Computed values

At the RPBE//rev-vdW-DF2 level, CHCHCCHCHC(ads) → CCHCHCCHC(ads) + H(ads) on the Ru(10$\bar{1}$1) surface (remark: not checked against measurements) shows a reaction energy relative to isolated adsorbed species, without coadsorbate interactions of -0.49 eV.

According to LAK on r²SCAN geometries, an In atom (bonded to 5 O; 3.94 Å from the defect) at interstitial H (charge -1; as H on metal; nearest metals Ga at 1.6 Å, Zn at 2.1 Å, Ga at 3.2 Å, Zn at 3.4 Å and In at 3.7 Å) in a-InGaZnO$_4$ at a low density of 4.75 g/cm³ (remark: such values missed their lab check, which had only other elements; a learned potential made the glass; usually not the lowest form at this charge) has a quadrupole coupling constant C_Q of ¹¹⁵In of 182 MHz.

According to transition-state theory on optB88-vdW//r²SCAN+rVV10, butanoic acid adsorbed on amorphous Si$_3$N$_4$ with surface densities of 4.3 NH$_2$ and 4.3 NH per nm² (1.16 nm² supercell, gas pressure 10 Pa) (remark: not checked against measurements; one patch of a glass that a learned potential made; the slab has a lower form) has a log10 of the equilibrium fractional coverage of the molecular (non-dissociated) precursor state at 250 °C, ignoring its reactions of -3.1.

At the r²SCAN ΔSCF on r²SCAN+rVV10 geometries level, a surface Ru atom (bonded to 6 Al and 4 Ru, and to Cl of the adsorbate; level with the adsorbate-free surface's top heavy atom; one of 2 alike) beside reacted MoCl5 (split into Cl4Mo (on Al and Ru) and Cl (on Al and Ru)) on pristine RuAl(110) (1.00 nm⁻² coverage) (remark: its lab check passed, but had no case like this; other products may be lower) shows a Ru 3d5/2 binding energy shift relative to the substrate peak of -0.07 eV, an initial-state term of ΔE$_B$(Ru 3d5/2) relative to the substrate line of 0.02 eV and a core-hole screening contribution to the Ru 3d5/2 BE shift relative to the substrate signal of -0.09 eV.

According to r²SCAN + Landauer transport, (110)-twinned MnP-type NiSi with Ni replaced by Cu at the twin boundary (1.47 solute atoms/nm²) (remark: this method missed its lab check on pure metals' clean boundaries; may not be converged) has a RA_doped − RA_clean of -0.040 fΩ m², a Sharvin-corrected specific resistance of 1.13 fΩ m², an average electron reflection coefficient of 40.6 % and a Landauer conductance per unit area of 0.3597 ×10¹⁵ S/m².

At the r²SCAN+rVV10//rev-vdW-DF2 level, the reaction 1/2 [IrCl3]2(g) + 1/2 SiH3N(CH3)2(g) → Ir(s) + 1/2 SiHCl3(g) + 1/2 CH3NCH2(g) + 3/2 HCl(g) (remark: this method missed its lab check, putting depositions too far uphill) shows a reaction energy from total electronic energies of -2.47 eV, a Gibbs free energy change at 200 °C for gaseous reactants and products each at 1 bar of -3.51 eV, a Gibbs free energy change at 300 °C for gaseous reactants and products each at 1 bar of -3.70 eV and a Gibbs free energy change at 400 °C for gaseous reactants and products each at 1 bar of -3.90 eV.

According to transition-state theory on rev-vdW-DF2//r²SCAN+rVV10, the reaction Hf(OiPr)4 → C12H27HfO4* + H* (by C-H scission; Hf(OiPr)4 = tetraisopropoxohafnium) on pristine Cu(111) (1.48 nm² supercell, gas pressure 10 Pa) (remark: this method missed its lab check on sticking probabilities; with estimated vibrations) has an Arrhenius parameter E$_a$ for the rate constant from the adsorbed state at 250 °C of 0.93 eV, a log10 of the rate constant from the adsorbed state in s⁻¹ at 250 °C of 2.9, a log10(k_−1/s⁻¹) for the reverse step at 250 °C of 9.0 and a log10 of the fraction of impinging molecules that react at 250 °C of -3.8.

According to r²SCAN+rVV10, the reaction SiH2Cl2(g) → SiHCl2* + H* (dissociative adsorption) at the two atoms of one dimer (bare Si and bare Si) on clean Si(001)-2×1, calculated in a cell of four dimers (1.18 nm² cell) (remark: this method missed its lab check on barriers; a barrierless path may exist) has an activation barrier from the adsorbed state of 0.34 eV, an E$_{TS}$ relative to separated reactants of -0.12 eV, a reverse barrier of 2.36 eV and an overall reaction barrier, maximum energy rise from any state to a subsequent state of 0.34 eV.

According to r²SCAN+rVV10, one Au atom on a suspended 1H-MoS$_2$ monolayer having a single upper-face S vacancy, with 2% biaxial tensile strain (deposited from above, final relaxed position, 80 atoms in the periodic sheet) has a highest occupied eigenvalue aligned to the electrostatic vacuum potential on the atom's side of -5.16 eV and an absolute LUMO level on the vacuum scale, atom side of -4.89 eV.

At the r²SCAN with semicore states level, an O atom (bonded to 2 In and 1 Ga at 1.88 to 2.19 Å) in non-crystalline In–Ga–Zn oxide with [In]:[Ga]:[Zn] = 2:2:1 (sample 6, generated by quenching, no defect introduced) (remark: such values missed their lab check; a learned potential made the glass) shows an electric quadrupole coupling constant C_Q of the O-17 nucleus of 4.74 MHz.

At the DLPNO-CCSD(T)/CBS//B3LYP-D4 plus ωB97M-V/SMD solvation level, hydrolytic cleavage of the silicon–germanium bond of the SiGe model compound SiH$_2$(GeH$_3$)-GeH$_3$ by H2O in an aqueous medium (microsolvated by 3 additional waters, in pure water, associative channel) (remark: this method missed its lab check; the change with temperature is unreliable; ωB97M-V's barriers for Ge and SiGe are far above those from measured etch rates) shows a log10 of the reaction rate per bond in 1/s from the Eyring equation for pure water at 80 °C of -7.8 and a log10 of the reaction rate per bond in 1/s from the Eyring equation for pure water at 160 °C of -5.5.

According to PBEsol, wurtzite GaN alloyed with Lu at 8.33% of the cation sites (film orientation (0001), +3% biaxial strain, single quasi-random Ga$_{44}$Lu$_4$N$_{48}$ supercell, mono-domain) (remark: not checked against measurements) has a piezoelectric tensor element e33 of 1.53 C m⁻², a piezoelectric tensor element e31 of -0.23 C m⁻², a piezoelectric tensor element e15 of -0.12 C m⁻² and an effective piezoelectric stress coefficient e$_{31}$,f of a clamped film of -0.74 C m⁻².

At the one-shot HSE06 on r²SCAN+rVV10 orbitals and geometries level, a free-standing (10-10) film of 6 cation layers cut from wurtzite (P63mc) AlN (bare) (remark: this method missed its lab check; the k-mesh can miss a band edge) shows an IP (bulk VBM, average of both sides) of 6.81 eV.

According to RPBE, bcc Mo symmetric tilt Σ9 (114)/[1$\bar{1}$0] GB with Pt solute (one segregated atom for every 0.84 nm² of boundary) (remark: only its sign in r2SCAN was checked against measurements) has a Rice-Wang strengthening energy per solute atom (positive = strengthening, negative = embrittling), solute in its most stable site on either fracture surface of -0.50 eV.

According to RPBE ΔSCF on r²SCAN+rVV10 geometries, a Ga atom (bonded to 3 C) of gaseous tris(tert-butyl)gallium (Ga(tBu)3) (single molecule in vacuum) (remark: its lab check passed, but lacked some of these elements) has a Ga 2p3/2 CLS (ref. Ga bound to 3 C in GaMe3 gas) of -0.65 eV.

According to r²SCAN-D4//ωB97X-D3(BJ), the electron-induced loss of a singly charged hydrogen cation from gas-phase RuO$_2$H leaving neutral RuO$_2$ and 2 free electrons (remark: not checked against measurements) has a thermochemical reaction threshold ΔE(0 K) of 16.66 eV.